[r²SCAN] KNaSmNbO5 (space group P4/nmm) (remark: 4f levels left out): energy above hull = 0.0 meV/atom, density = 4.81 g/cm³